Calculated properties

ZrTaSe4 [C2/m] / r2SCAN+rVV10 / Ta–Se nearest-neighbor distance 2.60 Å / Zr–Se nearest-neighbor distance 2.67 Å
Cs₂KMg₂Br₇ [I4/mmm] / r2SCAN+rVV10 / me* 0.44 m_0
Y₂Sc₅Zr [Pbam] / r2SCAN / N(EF) 1.29 per eV per atom
LaFeTeO₆ [P-31c] / r2SCAN+U / number of electrons in occupied 5s states per Te atom 0.7 / DOS-weighted average of E − E_VBM over occupied Te 5s states -9.26 eV / number of electrons in occupied 5p states per Te atom 1.2 / DOS-weighted average of E − E_VBM over occupied Te 5p states -5.31 eV / number of electrons in occupied 2p states per O atom 5.0 / DOS-weighted average of E − E_VBM over occupied O 2p states -2.53 eV
Zn₄As₂P [Fd-3m] / HSE06 / calculated Eg 0.00 eV
CaPd₄ZnSb₂ [R-3m] / r2SCAN / mean Ca Bader volume 14.5 Å^3 / mean Pd Bader volume 20.0 Å^3 / mean Zn Bader volume 11.1 Å^3 / mean Sb Bader volume 23.8 Å^3
ScV6Sn6 [P6/mmm] / r2SCAN / real relative permittivity (n² − k²) at 633 nm 1.4 / ε2 at 633 nm 17
La₂PdPt₃Al₄ [P-4m2] / r2SCAN / imaginary part of the interband dielectric function at 3 eV 6.0 / imaginary part of the interband dielectric function at 5 eV 7.5
LaPd₂Sb [R-3m] / r2SCAN / mean La Bader volume 22.0 Å^3 / mean Pd Bader volume 21.1 Å^3 / mean Sb Bader volume 25.6 Å^3
CaPt₃AuB [P6/mmm] / r2SCAN / calculated Eg 0.00 eV
La₂MgRuC [P4/mmm] / r2SCAN / real relative permittivity (n² − k²) at 633 nm -2.9 / ε2 at 633 nm 15
Sr₆BiFe(BO₃)₆ [R-3] / r2SCAN+U shifted to the HSE06 gap / refractive index at 589 nm (E ⊥ c) 1.83 / refractive index along the c axis at 589 nm 1.87